[DFT-r2SCAN] Ba6 F34 Mg11 [P1̄], temperature: 300: lattice thermal conductivity along the most conductive direction at 300 K (r2SCAN) = 1.94 W/m-K, directionally averaged lattice thermal conductivity κ_l at 300 K for a monoisotopic composition (Peierls–Boltzmann equation, r2SCAN) = 1.77 W/m-K, 4ph scattering rate Γ_4ph normalised by the total rate for heat-carrying modes at 300 K (BTE with r2SCAN force constants) = 9.1 %, cutoff MFP giving half of the total lattice thermal conductivity at 300 K by the BTE with the r2SCAN meta-GGA = 25.3 nm, phononic thermal conductivity κ_ph parallel to the crystallographic a axis at 300 K from the BTE at the r2SCAN level = 1.81 W/m-K, κ_L along b at 300 K (r2SCAN, phonon BTE) = 1.82 W/m-K
[DFT-r2SCAN] O5 Sc2 Zn2 [R3m]: lattice thermal conductivity along the most conductive direction at 300 K (r2SCAN) = 11.79 W/m-K
[DFT-r2SCAN] BaLu2ZnO5 [Pnma], temperature: 300: lattice thermal conductivity along the most conductive direction at 300 K (r2SCAN) = 5.34 W/m-K, directionally averaged lattice thermal conductivity κ_l at 300 K for a monoisotopic composition (Peierls–Boltzmann equation, r2SCAN) = 4.63 W/m-K, 4ph scattering rate Γ_4ph normalised by the total rate for heat-carrying modes at 300 K (BTE with r2SCAN force constants) = 5.5 %, cutoff MFP giving half of the total lattice thermal conductivity at 300 K by the BTE with the r2SCAN meta-GGA = 48.3 nm, phononic thermal conductivity κ_ph parallel to the crystallographic a axis at 300 K from the BTE at the r2SCAN level = 4.13 W/m-K, κ_L along b at 300 K (r2SCAN, phonon BTE) = 5.34 W/m-K
[DFT-r2SCAN] Y₂W₃O₁₂ (yttrium tungstate) [C2/c], temperature: 300: lattice thermal conductivity along the most conductive direction at 300 K (r2SCAN) = 2.08 W/m-K, directionally averaged lattice thermal conductivity κ_l at 300 K for a monoisotopic composition (Peierls–Boltzmann equation, r2SCAN) = 1.84 W/m-K, 4ph scattering rate Γ_4ph normalised by the total rate for heat-carrying modes at 300 K (BTE with r2SCAN force constants) = 7.0 %, cutoff MFP giving half of the total lattice thermal conductivity at 300 K by the BTE with the r2SCAN meta-GGA = 12.5 nm, κ_L along b at 300 K (r2SCAN, phonon BTE) = 1.81 W/m-K, lattice thermal conductivity κ_L in the c direction at 300 K from the phonon BTE with the r2SCAN functional = 1.84 W/m-K
[DFT-r2SCAN] Ge1 Hf1 O5 Pb1 [P1̄], temperature: 300: lattice thermal conductivity along the most conductive direction at 300 K (r2SCAN) = 2.33 W/m-K, directionally averaged lattice thermal conductivity κ_l at 300 K for a monoisotopic composition (Peierls–Boltzmann equation, r2SCAN) = 1.97 W/m-K, 4ph scattering rate Γ_4ph normalised by the total rate for heat-carrying modes at 300 K (BTE with r2SCAN force constants) = 12.9 %, cutoff MFP giving half of the total lattice thermal conductivity at 300 K by the BTE with the r2SCAN meta-GGA = 3.9 nm, phononic thermal conductivity κ_ph parallel to the crystallographic a axis at 300 K from the BTE at the r2SCAN level = 1.89 W/m-K, κ_L along b at 300 K (r2SCAN, phonon BTE) = 1.88 W/m-K
[DFT-r2SCAN] As2 Ca3 O6 [P1̄]: lattice thermal conductivity along the most conductive direction at 300 K (r2SCAN) = 2.24 W/m-K
[DFT-r2SCAN] Ba2 F34 Mg11 Sb2 Tl2 [P1̄], temperature: 300: lattice thermal conductivity along the most conductive direction at 300 K (r2SCAN) = 1.43 W/m-K, directionally averaged lattice thermal conductivity κ_l at 300 K for a monoisotopic composition (Peierls–Boltzmann equation, r2SCAN) = 1.32 W/m-K, 4ph scattering rate Γ_4ph normalised by the total rate for heat-carrying modes at 300 K (BTE with r2SCAN force constants) = 13.6 %, cutoff MFP giving half of the total lattice thermal conductivity at 300 K by the BTE with the r2SCAN meta-GGA = 14.7 nm, phononic thermal conductivity κ_ph parallel to the crystallographic a axis at 300 K from the BTE at the r2SCAN level = 1.34 W/m-K, κ_L along b at 300 K (r2SCAN, phonon BTE) = 1.35 W/m-K